Calculated properties

| Compound | Space group | Case | Method | Mean outward shift of the defect site's first shell of neighbours [Å] | Largest shift of a host atom [Å] |
|---|---|---|---|---|---|
| stillwellite-type PbBPO₅ | - | neutral O vacancy (VO) (next to 1 P), 24-atom cell | hybrid DFT (HSE06) | -0.166 | 0.348 |
| LaZnSi | P63/mmc | neutral Zn vacancy, 24-atom cell | DFT (r2SCAN) | -0.004 | 0.082 |
| Al1 Pu3 | No. 99 | neutral Pu vacancy (VPu) (4-fold site), 32-atom cell | DFT (PBEsol) | -0.146 | 0.146 |
| InGa5P2As4 | Cm | neutral In-on-Ga antisite (site 2 of 5), 36-atom cell | DFT (r2SCAN) | 0.136 | 0.144 |
| MgZnSe2 | Cm | neutral Zn vacancy (site 1 of 3), 24-atom cell | DFT (r2SCAN) | 0.064 | 0.238 |
| CsBiSTe | R3m | neutral Te vacancy, 28-atom cell | DFT (r2SCAN) | -0.228 | 0.540 |
| HfFe4Ge2 | P42/mnm | neutral Hf-on-Fe antisite, 28-atom cell | DFT (r2SCAN) | 0.115 | 0.397 |
| Ca2 La1 N2 | No. 166 | neutral Ca vacancy (VCa), 35-atom cell | r²SCAN+D3(BJ) | 0.305 | 0.306 |
| Pt1 Ru1 Sc1 Sn1 | No. 119 | neutral Pt-on-Sn antisite defect (PtSn), 32-atom cell | DFT (r2SCAN) | -0.041 | 0.169 |
| PdCuIn4 | I422 | neutral Cu vacancy, 24-atom cell | DFT (r2SCAN) | -0.038 | 0.051 |
| MgSc2HfO6 | R3 | neutral Sc vacancy (site 1 of 2), 40-atom cell | DFT (r2SCAN) | 0.212 | 0.299 |
| Al2 As7 In5 | No. 119 | neutral In-on-Al antisite defect (InAl), 28-atom cell | DFT (r2SCAN) | 0.140 | 0.144 |